Computed values

amorphous HfO<sub>2</sub> with 6.7 × 10¹⁴ F atoms/cm², reaction F* + MoOCl4 → Cl* + MoOFCl3, 1.19 nm² periodic slab, gas held at 10 Pa / transition-state theory on optB88-vdW//r2SCAN+rVV10 (remark: r2SCAN+rVV10 missed its lab check on sticking probabilities; one patch of a glass that a learned potential made; the slab has a lower form; with estimated vibrations) / log10 of the site-normalised net rate (s⁻¹) at 150 °C, parallel reactions not considered: -1.1 / log10 of the site-normalised net rate (s⁻¹) at 250 °C, parallel reactions not considered: 1.7 / log10 of the site-normalised net rate (s⁻¹) at 350 °C, parallel reactions not considered: 1.8 / log10 of the site-normalised net rate (s⁻¹) at 450 °C, parallel reactions not considered: 1.5
bare Cu(111) slab, reaction [C4H9S]* + Cu(hfac)2 → hfac* + [C4H9S]Cu(hfac) (Cu(hfac)2 = bis(hexafluoroacetylacetonato)copper) at a full inhibitor layer of butanethiol (bound by BuSH → C4H9S* + ½ H2; 6.1 per nm²), less one molecule per cell,, 1.48 nm² periodic slab, gas held at 10 Pa / transition-state theory on optB88-vdW//r2SCAN+rVV10 (remark: not checked against measurements; a surface atom is drawn up, over an unknown barrier; from a constrained structure, not a true saddle; the adsorbed precursor is ionized, so this holds only at about one per cell; the separated products may be too high; with estimated vibrations) / log10 of the site-normalised net rate (s⁻¹) at 150 °C, parallel reactions not considered: -9.7 / log10 of the site-normalised net rate (s⁻¹) at 250 °C, parallel reactions not considered: -6.1 / log10 of the site-normalised net rate (s⁻¹) at 350 °C, parallel reactions not considered: -5.2
amorphous SiO2 with 4.1 OH per nm², reaction O-H* + Ru(EtCp)2 → O-Ru(EtCp)* + EtCpH (Ru(EtCp)2 = bis(ethylcyclopentadienyl)ruthenium) at a full inhibitor layer of (dimethylamino)dimethyl(octyl)silane (bound by SiMe2(nOct)(NMe2) + H* → SiC10H23* + C2H7N; 2.8 per nm²), less one molecule per cell,, 1.45 nm² cell, gas at 10 Pa / transition-state theory on HSE06-D3(BJ)//r2SCAN+rVV10 (remark: not checked against measurements; an unconfirmed saddle; one patch of a glass that a learned potential made; the reference layer relaxed to a lower form; the separated products may be too high; the slab has a lower form; with estimated vibrations) / log10 of the site-normalised net rate (s⁻¹) at 150 °C, parallel reactions not considered: -21.9 / log10 of the site-normalised net rate (s⁻¹) at 250 °C, parallel reactions not considered: -18.3 / log10 of the site-normalised net rate (s⁻¹) at 350 °C, parallel reactions not considered: -15.9
bare Ru(0001) slab, reaction Ru(acac)2(CO)2 → Ru(acac)2(CO)* + CO* (Ru(acac)2(CO)2 = bis(acetylacetonato)dicarbonylruthenium) at a full inhibitor layer of acetic acid (bound by AcOH → C2H3O2* + ½ H2; 7.6 per nm²), 1.57 nm² periodic slab, gas held at 10 Pa / transition-state theory on optB88-vdW//r2SCAN+rVV10 (remark: not checked against measurements; from a constrained structure, not a true saddle; its electronic state is in doubt; the final products' energy is unknown; the inhibitors move aside, over an unknown barrier; with estimated vibrations) / log10 of the site-normalised net rate (s⁻¹) at 150 °C, parallel reactions not considered: -64.3 / log10 of the site-normalised net rate (s⁻¹) at 250 °C, parallel reactions not considered: -52.7 / log10 of the site-normalised net rate (s⁻¹) at 350 °C, parallel reactions not considered: -44.7